Computed values

- La3Pd3Al in Cmcm, (130) surface: r²SCAN surface energy 0.97 J/m^2
- Pt4Y3La2 in P2_1/c, (001) facet: r²SCAN surface energy 1.03 J/m^2
- NaSbP2S6 in P2_1, (001) facet: r²SCAN+rVV10 surface energy 0.28 J/m^2
- La2NiO4 in P42/ncm, (001) surface: r²SCAN+U surface energy 1.14 J/m^2
- MgTl2Te2 in Ibam, (100) facet: r²SCAN surface energy 0.21 J/m^2
- Co2TaGa in Fm-3m, (331) surface: r²SCAN surface energy 2.77 J/m^2
- Zr3GeN2 in P6_3/mmc, (20-21) facet: r²SCAN surface energy 1.67 J/m^2
- Mo2Ta in I4/mmm, (103) facet: r²SCAN+rVV10 surface energy 3.37 J/m^2
- otavite (CdCO3), (10-14) facet: r²SCAN+rVV10 surface energy 0.64 J/m^2
- hexagonal Dy2O3, (01-12) facet: r²SCAN surface energy 1.23 J/m^2
- La4Sb3 in I-43d, (332) surface: r²SCAN+rVV10 surface energy 1.08 J/m^2
- Mo7TeF48 in Im-3m, (211) facet: r²SCAN+rVV10 surface energy 0.04 J/m^2
- Ir2Ge3 in P6_3/mmc, (0001) facet: r²SCAN surface energy 0.92 J/m^2
- AgBaAs in P6_3/mmc, (10-11) facet: r²SCAN surface energy 0.70 J/m^2
- Cu3AlSe4 in I-42m, (102) surface: r²SCAN surface energy 0.49 J/m^2
- CuCdAlS3 in C2221, (130) surface: r²SCAN surface energy 0.57 J/m^2